trigonal Nb2ZrS4Te2 (#164); MACE-MPA-0 (machine-learned potential) (remark: doubtful: it includes the strain energy of another functional's geometry); ΔEf: -0.97 eV atom⁻¹
BaTiSn2O6 (P4mm); MACE-MPA-0 (machine-learned potential) (remark: doubtful: it relaxed to a cell whose proportions differ from the given one's by over 8%); ΔEf: -2.36 eV atom⁻¹
monoclinic Sr4Ni3PtIn4 (#6); MACE-MPA-0 (machine-learned potential); ΔEf: -0.39 eV atom⁻¹
monoclinic MgPb3TeSe3 (#6); r2SCAN (remark: doubtful: it includes the strain energy of another functional's geometry); ΔEf: -0.76 eV atom⁻¹
monoclinic ScInTa2O8 (#3); TPSS (remark: doubtful: it includes the strain energy of another functional's geometry); ΔEf: -2.79 eV atom⁻¹
rhombohedral Ca4Ni4Si3Ge (#146); HSE06; ΔEf: -0.55 eV atom⁻¹
tetragonal PaAsTe (#129); r2SCAN; ΔEf: -1.01 eV atom⁻¹
MoSn2 (Fddd); BLYP (remark: doubtful: it includes the strain energy of another functional's geometry); ΔEf: 0.27 eV atom⁻¹